the gas-phase protolysis Pt(CH3)2(cod) + CH3CH2OH → Pt(CH3CH2O)(CH3)(cod) + CH4, cod: 1,5-cyclooctadiene by transition-state theory with Eckart tunneling on PBE0-D3(BJ)//ωB97X-D3(BJ) (remark: the same calculation in ωB97M-V missed its lab check on rates) -> common logarithm of the high-pressure limiting rate coefficient in cm³ molecule⁻¹ s⁻¹ at 100 °C -31.4, common logarithm of the high-pressure limiting rate coefficient in cm³ molecule⁻¹ s⁻¹ at 200 °C -28.3, common logarithm of the high-pressure limiting rate coefficient in cm³ molecule⁻¹ s⁻¹ at 300 °C -26.1, common logarithm of the high-pressure limiting rate coefficient in cm³ molecule⁻¹ s⁻¹ at 400 °C -24.5
gas-phase reaction Ru(C2H5)Cp(CO)2 + Si(OH)(OSiH3)3 → Ru(OSi(OSiH3)3)Cp(CO)2 + C2H6, second reactant: a molecular model of a lone silanol; surface modeled: silica by transition-state theory with Eckart tunneling on r2SCAN-D4//ωB97X-D3(BJ) (remark: not checked against measurements; a lower saddle may exist) -> common logarithm of the high-pressure limiting rate coefficient in cm³ molecule⁻¹ s⁻¹ at 100 °C -35.0, common logarithm of the high-pressure limiting rate coefficient in cm³ molecule⁻¹ s⁻¹ at 200 °C -31.2, common logarithm of the high-pressure limiting rate coefficient in cm³ molecule⁻¹ s⁻¹ at 300 °C -28.8, common logarithm of the high-pressure limiting rate coefficient in cm³ molecule⁻¹ s⁻¹ at 400 °C -27.0
gas-phase abstraction Ti(CH3CH(CH3)O)4 + H → Ti(CH3CH(CH2)O)(CH3CH(CH3)O)3 + H2 by transition-state theory with Eckart tunneling on ωB97M-V//ωB97X-D3(BJ) (remark: not checked against measurements) -> common logarithm of the high-pressure limiting rate coefficient in cm³ molecule⁻¹ s⁻¹ at 100 °C -16.4, common logarithm of the high-pressure limiting rate coefficient in cm³ molecule⁻¹ s⁻¹ at 200 °C -15.2, common logarithm of the high-pressure limiting rate coefficient in cm³ molecule⁻¹ s⁻¹ at 300 °C -14.4, common logarithm of the high-pressure limiting rate coefficient in cm³ molecule⁻¹ s⁻¹ at 400 °C -13.8
gas-phase ligand-exchange reaction SiBr4 + Al(C2H5)3 → SiBr3CH2CH3 + Al(C2H5)2Br by transition-state theory with Eckart tunneling on r2SCAN-D4//ωB97X-D3(BJ) (remark: not checked against measurements) -> common logarithm of the high-pressure limiting rate coefficient in cm³ molecule⁻¹ s⁻¹ at 100 °C -26.9, common logarithm of the high-pressure limiting rate coefficient in cm³ molecule⁻¹ s⁻¹ at 200 °C -24.6, common logarithm of the high-pressure limiting rate coefficient in cm³ molecule⁻¹ s⁻¹ at 300 °C -23.0, common logarithm of the high-pressure limiting rate coefficient in cm³ molecule⁻¹ s⁻¹ at 400 °C -21.9